DFT results

Within ωB97M-V//r²SCAN+rVV10, trimethylamine adsorbed on amorphous SiO2 with 4.1 OH/nm² (1.45 nm² surface unit cell) (remark: not checked against measurements; one patch of a glass that a learned potential made; the slab has a lower form) is found to have a ΔE_ads for the molecularly adsorbed state (negative = stable) of -0.93 eV.